Computed values

HSE06 hybrid DFT run on cristobalite-like GeSe2 (I-42d), Ba_{Ge} defect (remark: this charge state isn't settled) finished: shortest Ba–Se bond length, q = +2 = 3.19 Å, magnitude of the Ba displacement from its lattice site for defect charge +2 = 2.19 Å, shortest Ba–Se bond length, q = +1 = 3.09 Å, magnitude of the Ba displacement from its lattice site for defect charge +1 = 2.68 Å, shortest Ba–Se bond length, q = 0 = 3.00 Å, magnitude of the Ba displacement from its lattice site for defect charge 0 = 3.03 Å